DFT results

Task: estimate the r2SCAN+rVV10 with HSE06 band edges result for Pnma Ca2Si(100) on P63/mmc MgMoN2(0001).
Answer: valence band discontinuity ΔE_v (positive if higher in the film) -0.317 eV and conduction band discontinuity ΔE_c (positive if higher in the film) -0.920 eV